compound	space group	case	theory	remark	result
Li₃AgPCl(11-20)	R3m	t_film = 14.2 Å	WC	doubtful: it includes the strain energy of another functional's geometry	surface energy σ -0.68 J/m2
FeCo₃Pd₂	P3m1	Cu-on-Fe substitution (next to 6 Fe and 6 Pd), with 16.7% copper	GGA-PBEsol	-	density of states N(E) averaged over approximately EF ± 0.4 eV 1.092 states/eV per atom; spin polarisation near the Fermi level -46.74 %; total magnetization of the cell 45.72 μ_B; largest local spin magnetic moment μ_spin 2.881 μ_B
Li₄Br₃Cl	Pm-3m	-	GGA-PBEsol	-	cell volume per atom 19.0 Å3/atom
ZrGe2Si3N8	Pm	-	GGA-PBEsol	-	mean interatomic distance between germanium and its 4 nearest neighbouring atoms 1.853 angstrom; mean interatomic distance between zirconium and its 4 nearest neighbouring atoms 2.007 angstrom
W₃MoS₃Se₅	P3m1	neutral S on the Se site (site 2 of 5), calculated in a cell of 36 atoms	HSE06@PBE	-	theoretical largest eigenvalue gap in the neighborhood of the Fermi level 1.022 eV; theoretical energy separation between the highest filled and lowest empty states 1.022 eV
L12 TiCo₃	Pm-3m	-	GGA-PBEsol	-	magnetization M 0.59 μ_B/atom
ScAuGa	P63mc	(11-20) surface, 4.4 Å film	r²SCAN	-	density of states N(E) averaged over approximately EF ± 0.2 eV 0.831 states/eV per atom
ScPb₂TaO₆	Pmm2	Bi-on-Pb substitution, site fraction 1/8	GGA-PBEsol	-	theoretical largest eigenvalue gap in the neighborhood of the Fermi level 2.395 eV; theoretical energy separation between the highest filled and lowest empty states 0.000 eV
D022 VAl₃(100)	-	t_film = 7.5 Å	GGA-PBEsol	-	density of states N(E) averaged over approximately EF ± 0.2 eV 0.640 states/eV per atom; spin polarisation near the Fermi level -8.45 %; largest local spin magnetic moment μ_spin 0.952 μ_B
TiBiAl₂O₆	R3	-	MACE-MPA-0 (machine-learned potential)	-	formation energy from the elements -2.54 eV per atom
Ti₂Te₂P	R-3m	two-dimensional crystal, thickness of 3 layers	r²SCAN+D3(BJ)	-	average nearest-neighbor distance ⟨dNN⟩ 2.592 angstrom; distance between the outermost atomic planes 25.60 angstrom; mean interlayer d-spacing 9.662 angstrom
As₄S₃Se₃	Cm	two-dimensional crystal, 1-layer-thick film	PBE+D3(BJ)	-	ionization energy 5.27 eV